compound; space group; system; theory; remark; result
HfB₂ (hafnium diboride); P-3m1, no. 164; -; AM05; -; average DOS within approximately ±0.4 eV of the Fermi level 0.090 states/eV per atom
alpha-tungstic oxide; P4/ncc, no. 130; Ti atom occupying a W lattice site, 1 in 8; GGA-PBEsol; doubtful; substitution energy 1.59 eV
SrPS₄; P-1, no. 2; -; GGA-PBEsol; doubtful; effective mass of electrons 1.65 m_0
Y₃SeS₂; P-3m1, no. 164; neutral Y vacancy (next to 3 S and 3 Se), 24-atom cell, from the pure elements; r²SCAN; doubtful; E_form 0.68 eV
intermetallic WPd₅Cu₄; P4/mmm, no. 123; (110) facet, 3.9 Å film; HISS; -; theoretical band-gap energy 0.00 eV
Mg₂SeI₂; P-3m1, no. 164; sheet, 3 layers; r2SCAN+D3(BJ); -; electron affinity (EA) 3.30 eV
Mo₁₀B₅C; P2, no. 3; close pair; r²SCAN; -; average DOS within approximately ±0.4 eV of the Fermi level 0.508 states/eV per atom
LaTaO4; Cmc21; Y substituting for Ta, 1 in 4; PET-OMat-S (machine-learned potential); -; substitution energy 2.84 eV